Computed values

When a substitutional tin impurity neighboring a vacancy in silicon-I (+1 charge state, S = 1/2, approximate C2h symmetry) is calculated with HSE06 (remark: sensitive to the k-mesh), the total spin population on the Si atoms is 1.02 electrons and the total spin population on the Sn atoms is -0.02 electrons.